In3Ga2AlP2As4 [P1]
functional: r2SCAN
cell volume per atom: 24.6 A^3/atom

Ga4AlP5 [I-4], at the lattice parameters of Ga4AlAs5
functional: HSE06
calculated Eg^dir: 2.047 eV

Au2In [Fd-3m]
functional: PET-OMat-S (machine-learned potential)
cell volume per atom: 20.9 A^3/atom

LiVF6 [C2/m], +2.4% axial strain along [001] at fixed cross-section
functional: PBEsol
lowest zone-center optical phonon frequency (negative if imaginary): 12.42 cm^-1
one-third of the trace of the high-frequency dielectric tensor: 2.374
long-wavelength index of refraction (isotropic average): 1.541

MgAg2Cu [I4/mmm]
functional: vdW-DF3-opt1
electronic density of states near the Fermi level (within about 0.2 eV): 0.293 states/eV per atom
average Fermi velocity: 12.15 10⁵ m/s

Pb2SnSTe2 [P3m1], at 1.5 GPa
functional: LDA
remark: without LO-TO splitting
ω_max(Γ): 186 cm^-1

ScZnAlO4 [R3m], -3.6% uniaxial deformation along [0001]
functional: r2SCAN
cell volume per atom: 10.7 A^3/atom

MgScSi2 [P4/mmm], at the lattice parameters of MgScGe2
functional: r2SCAN
lowest zone-center optical phonon frequency (negative if imaginary): 122.0 cm^-1

Zr2Au [C2/m]
functional: r2SCAN
lattice parameter a: 11.85 Å
cell parameter along the b axis: 3.272 Å
lattice parameter c: 6.724 Å
density: 9.985 g/cm³
mean NN distance: 2.913 Å
∠(a, c) of the conventional cell: 104.6 degrees

Pt2NiAl [P4/mmm]
functional: MACE-MPA-0 (machine-learned potential)
cell volume per atom: 13.9 A^3/atom

AlTe [Fm-3m]
functional: LDA
electronic density of states near the Fermi level (within about 0.2 eV): 0.434 states/eV per atom
average Fermi velocity: 10.08 10⁵ m/s

C2BrNO [P-1]
functional: LDA
remark: without LO-TO splitting
ω_max(Γ): 2269 cm^-1

Cs2NiBr5 [I4mm]
functional: r2SCAN
mh* (harmonic average over directions): 1.361 m0
polycrystalline shear modulus in the Voigt-Reuss-Hill approximation: 5.45 GPa
E_Hill: 14.02 GPa
elastic modulus C11: 16.51 GPa
elastic modulus C12: 6.54 GPa
elastic modulus C13: 8.96 GPa

V3IrGeSi3 [R3]
functional: N12
calculated band gap: 0.00 eV

Sr2YAgSe4 [P2/m], pressurized to 8 GPa
functional: evGW0@r2SCAN
calculated band gap: 1.60 eV

Mg2PdGa3 [Pmm2]
functional: r2SCAN+rVV10
cell volume per atom: 17.1 A^3/atom

PtIn2 [Fm-3m], +1.2% isotropic strain within the (111) plane
functional: LDA
remark: without LO-TO splitting
ω_max(Γ): 150 cm^-1

LaInS2 [Amm2]
functional: HSE06
calculated band gap: 0.00 eV

Ba4N2HBr [R-3m], -1.5% isotropic strain within the (0001) plane
functional: r2SCAN
out-of-plane strain ε⊥ for the (0001) orientation: 1.043 %

Pb3Ge11 [R3m]
functional: AM05
electronic density of states near the Fermi level (within about 0.4 eV): 0.128 states/eV per atom

RuPtCuAl [Pmmm]
functional: LDA (VWN)
electronic density of states near the Fermi level (within about 0.2 eV): 0.777 states/eV per atom
average Fermi velocity: 3.077 10⁵ m/s

NaCdAsO4 [I-4]
functional: LDA
E_form: -1.46 eV per atom

Ta2CO [P4/mmm]
functional: r2SCAN+rVV10
electronic density of states near the Fermi level (within about 0.2 eV): 0.455 states/eV per atom
average Fermi velocity: 6.497 10⁵ m/s

ZnAl2SnAs4 [I-42m]
functional: r2SCAN
remark: without LO-TO splitting
ω_max(Γ): 361 cm^-1